Computed values

At the DFT (PBEsol) level, Ni1 Pd1 (#164) shows a lattice constant a of 2.646 Å, a unit-cell edge length c of 8.402 Å, a ρ of 10.76 g cm⁻³ and a mean nearest-neighbour (NN) spacing of 2.499 Å.
According to DFT (PBE), ordered Sn0.5Si0.5O2 (#65) ((001) in-plane biaxial strain of +1.5%) has a lattice constant a of 6.423 Å, a lattice parameter b of 6.603 Å, a unit-cell edge length c of 2.951 Å, a ρ of 5.593 g cm⁻³, a mean nearest-neighbour (NN) spacing of 1.868 Å and a minimum distance from Sn to its nearest neighbors of 2.038 Å.
According to r²SCAN+D3(BJ), monoclinic InSe has a lattice constant a of 11.73 Å, a lattice parameter b of 4.104 Å, a unit-cell edge length c of 4.760 Å, a ρ of 5.991 g cm⁻³, a mean nearest-neighbour (NN) spacing of 2.677 Å and a lattice parameter β (conventional cell) of 110.3 degrees. Experiment gives InSe (rhombohedral, R3m) a density of 5.53 g/cm³.
According to DFT (PBEsol), Co1 Mg6 Ni2 (#3) ((001) in-plane biaxial strain of +2%) has a lattice constant a of 5.223 Å, a lattice parameter b of 13.36 Å, a unit-cell edge length c of 5.072 Å, a ρ of 3.497 g cm⁻³, a mean nearest-neighbour (NN) spacing of 2.622 Å and a minimum distance from Co to its nearest neighbors of 2.536 Å.
At the DFT (PBE) level, S5 Ta1 V1 (#107) (pressure: 1.5 GPa) shows a lattice constant a of 6.302 Å, a unit-cell edge length c of 10.92 Å, a ρ of 3.004 g cm⁻³, a mean nearest-neighbour (NN) spacing of 2.215 Å, a minimum distance from Ta to its nearest neighbors of 2.244 Å and a first-shell Ta bond distance (max.) of 2.344 Å.
At the DFT (PBEsol) level, Ag1 As1 O4 Rb2 (#11) shows a lattice constant a of 5.889 Å, a lattice parameter b of 5.936 Å, a unit-cell edge length c of 8.049 Å, a ρ of 4.938 g cm⁻³, a mean nearest-neighbour (NN) spacing of 2.071 Å and a lattice parameter β (conventional cell) of 93.19 degrees.
According to r2SCAN meta-GGA, Br2 Cd1 P2 Y2 (#160) ((0001) in-plane biaxial strain of +0.75%) has a lattice constant a of 8.308 Å, a unit-cell edge length c of 20.86 Å, a ρ of 4.091 g cm⁻³, a mean nearest-neighbour (NN) spacing of 2.679 Å, a minimum distance from P to its nearest neighbors of 2.406 Å and a first-shell P bond distance (max.) of 2.707 Å.
At the DFT (PBEsol) level, fluorite-type CoSi2 (#225) ((111) in-plane biaxial strain of -2.25%) shows a lattice constant a of 5.269 Å, a ρ of 5.233 g cm⁻³, a mean nearest-neighbour (NN) spacing of 2.273 Å, a minimum distance from Co to its nearest neighbors of 2.273 Å, a first-shell Co bond distance (max.) of 2.309 Å and a lattice strain perpendicular to the (111) planes of 1.969 %. Measurements on unstrained CoSi2 (Fm-3m) find a density of 4.96 g/cm³ (X-ray). Measurements on unstrained CoSi2 (cubic, Fm-3m) find a = 5.364 Å.